{"compound": "rhombohedral ZnSiPAs", "space_group": "#160", "system": "(0001) biaxial strain, ε = -3%", "method": "DFT-PBEsol", "density of states at the Fermi level [states/eV per atom]": 0.324, "mean Fermi velocity [10⁵ m/s]": 4.936}
{"compound": "rhombohedral Si2CGe", "space_group": "#160", "system": "[0001] axis strained uniaxially by +3%", "method": "r2SCAN+rVV10", "density of states at the Fermi level [states/eV per atom]": 0.190, "energy relative to the unstrained cell [meV/atom]": 8.700, "uniaxial stress, positive in tension [GPa]": 5.736}
{"compound": "bcc elemental iron", "space_group": "#229", "method": "DFT-PBEsol", "density of states at the Fermi level [states/eV per atom]": 0.941, "mean Fermi velocity [10⁵ m/s]": 4.204, "spin polarisation near the Fermi level [%]": 46.46, "shear modulus (Hill average) [GPa]": 102.1, "Young's modulus (Hill average) [GPa]": 264.8, "elastic constant C11 [GPa]": 316.6, "expt.": "shear modulus = 80.26 GPa (298 K, 99.9% Fe), Young's modulus = 211.4 GPa (293 K, soft), C11 = 233 GPa (α, single crystal)"}
{"compound": "theta-tantalum mononitride", "space_group": "#187", "method": "DFT-r2SCAN", "density of states at the Fermi level [states/eV per atom]": 0.027}
{"compound": "orthorhombic HfTaN2", "space_group": "#59", "method": "DFT-PBE", "remark": "doubtful", "density of states at the Fermi level [states/eV per atom]": 0.286}
{"compound": "Y2CoTiO6", "space_group": "Fm-3m", "method": "rev-vdW-DF2+U", "density of states at the Fermi level [states/eV per atom]": 0.259, "spin polarisation near the Fermi level [%]": 78.57, "largest spin moment on one atom [μB]": 0.719}
{"compound": "orthorhombic AuSi4", "space_group": "#68", "system": "external pressure of 2.5 GPa", "method": "r2SCAN+SOC", "density of states at the Fermi level [states/eV per atom]": 0.384}
{"compound": "rhombohedral SrSc2NbO6", "space_group": "#155", "system": "external pressure of 6 GPa", "method": "DFT-PBEsol", "density of states at the Fermi level [states/eV per atom]": 0.599}
{"compound": "hexagonal ordered Ta0.5Nb0.5N", "space_group": "#187", "system": "external pressure of 6 GPa", "method": "revPBE", "density of states at the Fermi level [states/eV per atom]": 0.179, "mean Fermi velocity [10⁵ m/s]": 4.750}
{"compound": "WGeSi", "space_group": "I4mm", "method": "DFT-PBEsol", "density of states at the Fermi level [states/eV per atom]": 0.145}
{"compound": "TiSiTe2", "space_group": "Pmm2", "system": "at 4.5 GPa", "method": "DFT-r2SCAN", "density of states at the Fermi level [states/eV per atom]": 0.462}
{"compound": "PtNiGeSi", "space_group": "P21", "system": "+3% biaxial strain in the (100) plane", "method": "WC", "density of states at the Fermi level [states/eV per atom]": 0.450}
{"compound": "orthorhombic CuBiH4", "space_group": "#65", "method": "DFT-PBE", "density of states at the Fermi level [states/eV per atom]": 0.207}
{"compound": "monoclinic PbSi2", "space_group": "#12", "method": "DFT (LDA)", "density of states at the Fermi level [states/eV per atom]": 0.086}
{"compound": "orthorhombic HfZrN", "space_group": "#65", "system": "external pressure of 16 GPa", "method": "rev-vdW-DF2", "density of states at the Fermi level [states/eV per atom]": 0.482}
{"compound": "tetragonal Pb2NbSnO6", "space_group": "#123", "system": "external pressure of 12 GPa", "method": "DFT-PBE", "density of states at the Fermi level [states/eV per atom]": 0.599}
{"compound": "tetragonal Pb2ZrNbO6", "space_group": "#123", "system": "external pressure of 9 GPa", "method": "revPBE", "density of states at the Fermi level [states/eV per atom]": 0.372}
{"compound": "hexagonal VNbN2", "space_group": "#187", "system": "(11-20) biaxial strain, ε = +2%", "method": "DFT-PBEsol", "density of states at the Fermi level [states/eV per atom]": 0.298, "mean Fermi velocity [10⁵ m/s]": 3.052}
{"compound": "rhombohedral Pb2CGe", "space_group": "#160", "system": "strained +1.8% in shear between [0001] and [1-100]", "method": "DFT-PBEsol", "density of states at the Fermi level [states/eV per atom]": 0.252, "energy relative to the unstrained cell [meV/atom]": 0.562, "shear stress [GPa]": 0.388}
{"compound": "tetragonal YCd4PO4", "space_group": "#123", "system": "+2.4% equibiaxial strain in (001), other strain components zero", "method": "DFT (LDA)", "remark": "doubtful: the k-mesh, or the interpolation on it, may be too coarse", "density of states at the Fermi level [states/eV per atom]": 0.015}
{"compound": "CuMgAlAs2", "space_group": "Pmmm", "method": "DFT-PBE", "remark": "doubtful", "density of states at the Fermi level [states/eV per atom]": 0.358}
{"compound": "monoclinic FeNbSe4", "space_group": "#8", "system": "(100) biaxial strain, ε = +1%", "method": "DFT-r2SCAN", "density of states at the Fermi level [states/eV per atom]": 0.240}
{"compound": "trigonal Ta2VC3", "space_group": "#164", "method": "DFT (LDA)", "remark": "doubtful", "density of states at the Fermi level [states/eV per atom]": 0.399}
{"compound": "cubic niobium mononitride", "method": "DFT-r2SCAN", "density of states at the Fermi level [states/eV per atom]": 0.417, "mean Fermi velocity [10⁵ m/s]": 9.185}
{"compound": "orthorhombic Fe3Rh4In", "space_group": "#47", "method": "DFT-r2SCAN", "density of states at the Fermi level [states/eV per atom]": 0.745, "spin polarisation near the Fermi level [%]": -77.21, "largest spin moment on one atom [μB]": 3.440}
{"compound": "HfRuN2", "space_group": "P-3m1", "method": "DFT-r2SCAN", "density of states at the Fermi level [states/eV per atom]": 0.529, "mean Fermi velocity [10⁵ m/s]": 2.000}
{"compound": "trigonal carborundum", "space_group": "#156", "method": "DFT-r2SCAN", "density of states at the Fermi level [states/eV per atom]": 0.211}
{"compound": "tetragonal Ga2SbBi", "space_group": "#99", "system": "external pressure of 6 GPa", "method": "vdW-DF2", "remark": "doubtful: it relaxed to a cell whose proportions differ from the given one's by over 8%", "density of states at the Fermi level [states/eV per atom]": 0.194, "mean Fermi velocity [10⁵ m/s]": 5.269}
{"compound": "hexagonal ZrMoP", "space_group": "#189", "method": "optB88-vdW", "density of states at the Fermi level [states/eV per atom]": 0.434}
{"compound": "CdCu3O4", "space_group": "Pm", "system": "+1.2% biaxial strain in the (001) plane", "method": "DFT-PBEsol", "density of states at the Fermi level [states/eV per atom]": 0.632, "energy relative to the unstrained cell [meV/atom]": 1.384, "mean in-plane stress, positive in tension [GPa]": 1.482}
{"compound": "monoclinic HgPb2Sn", "space_group": "#8", "method": "vdW-DF2", "density of states at the Fermi level [states/eV per atom]": 0.488, "mean Fermi velocity [10⁵ m/s]": 10.42}
{"compound": "rock salt niobium(IV) carbide", "method": "DFT (LDA)", "density of states at the Fermi level [states/eV per atom]": 0.353, "mean Fermi velocity [10⁵ m/s]": 8.289}